First-principles data

GGA-PBE gives B substituting for C (site 1 of 2) in W2C (P-31m) (1 in 9) a cell parameter a of 5.265 angstrom, a c of 4.771 angstrom, a mean dopant-site bond length (CN = 6) of 2.139 angstrom and a relative change in volume per atom of 0.508 %.
r²SCAN predicts that Ni incorporated on the Al sublattice in cubic ordered AlAs<sub>0.75</sub>P<sub>0.25</sub> (P-43m, #215) (site fraction 1/16) has a cell parameter a of 5.608 angstrom, a mean dopant-site bond length (CN = 4) of 2.350 angstrom and a relative change in volume per atom of -0.858 %.
rev-vdW-DF2 gives Sb incorporated on the Te sublattice in orthorhombic ordered Sn<sub>0.5</sub>Ge<sub>0.5</sub>Se<sub>0.5</sub>Te<sub>0.5</sub> (Pmn2<sub>1</sub>, #31) (Sb doping level: 25%) a cell parameter a of 4.138 angstrom, a b-axis lattice constant of 11.85 angstrom, a c of 4.584 angstrom, a mean dopant-site bond length (CN = 6) of 3.095 angstrom and a relative change in volume per atom of 0.419 %.
GGA-PBE gives PdSe2 (Pa-3) a cell parameter a of 6.269 angstrom.
GGA-PBE gives TiZr2N3 (P-3m1) a cell parameter a of 3.178 angstrom and a c of 7.745 angstrom.
GGA-PBE gives orthorhombic Mg<sub>2</sub>Cd (Cmcm, #63) a cell parameter a of 3.256 angstrom, a b-axis lattice constant of 15.98 angstrom, a c of 5.036 angstrom, a density ρ of 4.082 g/cc, an avg. NN distance r<sub>NN</sub> of 3.083 angstrom and a shortest interatomic distance of 3.068 angstrom.
GGA-PBE gives rhombohedral SnPbSTe (R3m, #160) a cell parameter a of 4.388 angstrom, a c of 21.64 angstrom, a density ρ of 6.704 g/cc, an avg. NN distance r<sub>NN</sub> of 3.016 angstrom and a shortest interatomic distance of 2.947 angstrom.
r²SCAN gives Al incorporated on the In sublattice in hexagonal Au<sub>2</sub>InGa<sub>2</sub> (P6<sub>3</sub>/mmc, #194) (site fraction 1/6) a cell parameter a of 4.189 angstrom, a c of 13.06 angstrom, a mean dopant-site bond length (CN = 6) of 2.701 angstrom and a relative change in volume per atom of -1.480 %.
GGA-PBEsol gives Bi incorporated on the Se sublattice (next to 4 Zn) in monoclinic ordered Cd<sub>0.4</sub>Zn<sub>0.6</sub>Se<sub>0.6</sub>Te<sub>0.4</sub> (Cm, #8) (site fraction 1/9) a cell parameter a of 7.368 angstrom, a b-axis lattice constant of 4.258 angstrom, a c of 17.61 angstrom, a mean dopant-site bond length (CN = 4) of 2.665 angstrom and a relative change in volume per atom of 1.710 %.
GGA-PBEsol gives tetragonal Sr<sub>2</sub>TiFeO<sub>6</sub> (P4/mmm, #123) a cell parameter a of 3.861 angstrom and a c of 7.588 angstrom.
GGA-PBE gives 2H delafossite silver indium oxide a cell parameter a of 3.340 angstrom and a c of 12.72 angstrom.
GGA-PBEsol predicts that tetragonal CuBi<sub>2</sub> (I4/mcm, #140) has a cell parameter a of 7.029 angstrom, a c of 5.664 angstrom, a density ρ of 11.43 g/cc, an avg. NN distance r<sub>NN</sub> of 2.933 angstrom and a shortest interatomic distance of 2.832 angstrom.
r²SCAN+D3(BJ) predicts that 1T-SnSe2 (P-3m1) has a cell parameter a of 3.825 angstrom, a c of 6.228 angstrom, a density ρ of 5.823 g/cc, an avg. NN distance r<sub>NN</sub> of 2.712 angstrom and an average distance from Se to its 3 nearest neighbors of 2.712 angstrom. Measurements on it find a = 3.81, c = 6.14 Å (single crystal) and a density of 6.01 g/cm³ (trigonal).
r²SCAN gives monoclinic InGaS<sub>3</sub> (C2/m, #12) a cell parameter a of 16.46 angstrom, a b-axis lattice constant of 3.774 angstrom, a c of 7.188 angstrom, a density ρ of 4.268 g/cc, an avg. NN distance r<sub>NN</sub> of 2.338 angstrom and an interaxial angle β in the conventional cell of 101.9 degrees.
GGA-PBE gives C incorporated on the N sublattice (next to 6 Hf) in rhombohedral ordered Hf<sub>0.4</sub>Ti<sub>0.6</sub>N (R-3m, #166) (C doping level: 20%) a cell parameter a of 3.124 angstrom, a mean dopant-site bond length (CN = 6) of 2.249 angstrom and a relative change in volume per atom of 1.618 %.
GGA-PBE predicts that cubic perovskite KZnF3 (Pm-3m) has a cell parameter a of 4.132 angstrom, a density ρ of 3.800 g/cc, an avg. NN distance r<sub>NN</sub> of 2.237 angstrom and an average distance from K to its 12 nearest neighbors of 2.922 angstrom. In the lab, it shows a = 4.056 Å (cubic perovskite) and a density of 4.024 g/cm³ (cubic perovskite, 295 K, X-ray density).
GGA-PBEsol gives O incorporated on the N sublattice (site 2 of 2) in Ti<sub>4</sub>AlN<sub>3</sub> MAX phase (O doping level: 5.56%) a cell parameter a of 2.967 angstrom, a c of 23.27 angstrom, a mean dopant-site bond length (CN = 6) of 2.185 angstrom and a relative change in volume per atom of 0.197 %.
GGA-PBE gives a substitutional Zr impurity in body-centered cubic tantalum metal (site fraction 1/32) a cell parameter a of 3.324 angstrom, a mean dopant-site bond length (CN = 8) of 2.922 angstrom and a relative change in volume per atom of 0.613 %.
GGA-PBE predicts that Ru2Al3 (I4/mmm) has a cell parameter a of 3.105 angstrom, a c of 14.37 angstrom, a density ρ of 6.787 g/cc, an avg. NN distance r<sub>NN</sub> of 2.562 angstrom and a shortest interatomic distance of 2.535 angstrom.
r²SCAN gives Au incorporated on the Pd sublattice (site 2 of 2) in orthorhombic Rb<sub>2</sub>Pd<sub>3</sub>Se<sub>4</sub> (Fddd, #70) (site fraction 1/12) a cell parameter a of 6.393 angstrom, a b-axis lattice constant of 11.25 angstrom, a c of 27.70 angstrom, a mean dopant-site bond length (CN = 4) of 2.597 angstrom and a relative change in volume per atom of 0.889 %.
GGA-PBE gives GaAlN2 (R3m) a cell parameter a of 3.164 angstrom, a c of 15.50 angstrom, a density ρ of 4.622 g/cc, an avg. NN distance r<sub>NN</sub> of 1.918 angstrom and a shortest interatomic distance of 1.898 angstrom.
GGA-PBEsol predicts that Ge incorporated on the Sb sublattice in tetragonal titanium diantimonide (I4/mcm, #140) (site fraction 1/16) has a cell parameter a of 6.628 angstrom, a c of 5.657 angstrom, a mean dopant-site bond length (CN = 5) of 2.841 angstrom and a relative change in volume per atom of -1.286 %.
GGA-PBEsol gives RuNbO4 (Cmmm) a cell parameter a of 6.487 angstrom, a b-axis lattice constant of 6.588 angstrom, a c of 3.084 angstrom, a density ρ of 6.500 g/cc, an avg. NN distance r<sub>NN</sub> of 1.994 angstrom and an average distance from Ru to its 6 nearest neighbors of 1.994 angstrom.
GGA-PBEsol predicts that Co3Ga (P63/mmc) has a cell parameter a of 5.005 angstrom, a c of 4.048 angstrom, a density ρ of 9.323 g/cc, an avg. NN distance r<sub>NN</sub> of 2.483 angstrom and a shortest interatomic distance of 2.480 angstrom.
GGA-PBEsol gives rock-salt tantalum monocarbide a cell parameter a of 4.440 angstrom, a density ρ of 14.64 g/cc, an avg. NN distance r<sub>NN</sub> of 2.220 angstrom and an average distance from Ta to its 6 nearest neighbors of 2.220 angstrom. Experiment gives it a = 4.456 Å and a density of 14.3 g/cm³ (face-centred cubic).
r²SCAN gives Nb incorporated on the Al sublattice in CsCl-type AlRu (Nb doping level: 6.25%) a cell parameter a of 2.995 angstrom, a mean dopant-site bond length (CN = 8) of 2.624 angstrom and a relative change in volume per atom of 1.323 %.
GGA-PBE gives orthorhombic TiVO<sub>4</sub> (Cmmm, #65) a cell parameter a of 6.528 angstrom, a b-axis lattice constant of 6.587 angstrom, a c of 2.912 angstrom, a density ρ of 4.319 g/cc, an avg. NN distance r<sub>NN</sub> of 1.940 angstrom and a shortest interatomic distance of 1.933 angstrom.
LDA predicts that a thin film exposing the (11-20) face of sodium yttrium tetrafluoride (thickness ≈ 8 Å, indexed as {110} in the underlying cubic cell) has a cell parameter a of 6.464 angstrom, a b-axis lattice constant of 6.620 angstrom, an avg. NN distance r<sub>NN</sub> of 2.164 angstrom and a thickness between the outermost atoms of 5.889 angstrom.
GGA-PBEsol gives wolfram a cell parameter a of 3.153 angstrom, a density ρ of 19.47 g/cc, an avg. NN distance r<sub>NN</sub> of 2.731 angstrom and a shortest interatomic distance of 2.731 angstrom. When W (Im-3m) is measured, a = 3.158 Å (bcc, 298 K) and the density is 19.1 g/cm³ (288 to 293 K).
GGA-PBEsol gives Si incorporated on the Ga sublattice in rhombohedral In<sub>2</sub>ScGaO<sub>6</sub> (R3, #146) (site fraction 1/4) a cell parameter a of 5.318 angstrom, a c of 14.06 angstrom, a mean dopant-site bond length (CN = 6) of 1.846 angstrom and a relative change in volume per atom of -0.853 %.
GGA-PBEsol gives tetragonal AgCu<sub>2</sub>Cl<sub>3</sub> (I-4m2, #119) a cell parameter a of 3.774 angstrom, a c of 17.30 angstrom, a density ρ of 4.599 g/cc, an avg. NN distance r<sub>NN</sub> of 2.336 angstrom and a shortest interatomic distance of 2.292 angstrom.
GGA-PBE predicts that fluorite cadmium(II) fluoride (Fm-3m, #225) has a cell parameter a of 5.479 angstrom. When it is measured, a = 5.388 Å (cubic).